Calculated properties

With r2SCAN+rVV10 with HSE06 band edges, we obtain for O on Br's site in Cs2Rb3Br5 in C2/m (site 4i at 0.21 0 0.3) an emission FWHM at 300 K for hole capture in charge state -1 of 0.55 eV.
With r2SCAN+rVV10 with HSE06 band edges, we obtain for a Li dopant on a Cd site (LiCd) in ordered Mg0.5Cd0.25Zn0.25Se in I-42m (remark: further charges may be stable) an emission linewidth at 300 K for electron capture by the 0 charge state of 0.45 eV.
Calculations on an Al dopant on a Sn site (AlSn) in K2NiF4-type Ba2SnO4 with r2SCAN with HSE06 band edges (remark: further charges may be stable) yield an emission linewidth at 300 K for electron capture by the 0 charge state of 0.58 eV.
Calculations on Sb on Zn's site in Li3Zn2SbO6 in C2/m with r2SCAN with HSE06 band edges (remark: further charges may be stable) yield an emission FWHM at 300 K for hole capture in charge state +1 of 0.73 eV.
With r2SCAN with HSE06 band edges, we obtain for a missing P atom (VP) in Sr3Ga2P4 in C2/c (8f (0.16, 0.08, 0.58)) (remark: further charges may be stable) an emission FWHM at 300 K for hole capture in charge state 0 of 0.34 eV.
Calculations on a C dopant on an O site (CO) in m-ZrO2 (at (0.43, 0.17, 0.66) on a 4e lattice site) with DD-RSH-CAM yield an emission FWHM at 300 K for hole capture in charge state +3 of 0.92 eV.
Calculations on Zn on Sc's site in Sc2(CN2)3 in R-3c with r2SCAN with HSE06 band edges (remark: further charges may be stable) yield an emission linewidth at 300 K for electron capture by the 0 charge state of 0.56 eV.
Calculations on a F dopant on an O site (FO) in RbNa2BO3 in Pmmn (site multiplicity 2, Wyckoff letter b, coordinates 0.25, 0.75, 0.96) with r2SCAN with HSE06 band edges yield an emission FWHM at 300 K for hole capture in charge state 0 of 1.15 eV.
With r2SCAN+rVV10 with HSE06 band edges, we obtain for an Al dopant on a Mg site (AlMg) in MgMoTeO6 in P21212 (remark: further charges may be stable) an emission FWHM at 300 K for hole capture in charge state 0 of 0.67 eV.
With r2SCAN+rVV10 with HSE06 band edges, we obtain for Se vacancy in Sb4(P2Se6)3 in P21/c (site 4e at 0.13 0.15 0.06) an emission linewidth at 300 K for electron capture by the +2 charge state of 0.54 eV.
With r2SCAN with HSE06 band edges, we obtain for a Br antisite on the O site (BrO) in Y3O4Br in Cmcm (direct coordinates 0 0.57 0.25, Wyckoff symbol 4c) (remark: further charges may be stable) an emission FWHM at 300 K for hole capture in charge state 0 of 0.65 eV.
Calculations on a Si dopant on a Sn site (SiSn) in rutile SnO2 in P42/mnm with r2SCAN with HSE06 band edges yield an emission linewidth at 300 K for electron capture by the +1 charge state of 0.64 eV.
Calculations on N on Ge's site in Ge5Si11 in P1 (site 1a at 0.0 0.87 0.37) with r2SCAN with HSE06 band edges yield an emission FWHM at 300 K for hole capture in charge state -1 of 0.29 eV.
With r2SCAN with HSE06 band edges, we obtain for Te on Sc's site in Sc2TeO6 in P42/mnm (remark: further charges may be stable) an emission linewidth at 300 K for electron capture by the +3 charge state of 0.63 eV.
With r2SCAN with HSE06 band edges, we obtain for a Sn dopant on a Bi site (SnBi) in monoclinic Ba2BiSbO6 an emission FWHM at 300 K for hole capture in charge state -1 of 0.55 eV.
Calculations on N on O's site in Mg3Al14O24 in Cm (site 2a at 0.92 0 0.3) with r2SCAN with HSE06 band edges yield an emission linewidth at 300 K for electron capture by the 0 charge state of 0.86 eV.